r2SCAN+rVV10 gives a gain peak (mostly the symmetric C-H stretch of CH2 bonded to C and Zn) in the infrared difference spectrum (after less before, reacting groups only, field normal to the surface, 20 cm-1 line width) of the step O-H* + ZnEt2 → O-ZnEt* + C2H6 on amorphous InGaZnO4 with 6.9 OH per nm² (1.2 nm² cell) (remark: not checked against measurements; one small patch, and a learned potential made the glass; noisy force constants; the product may have lower forms) a height-matched single-line IR intensity gained per simulation cell of 11 km/mol.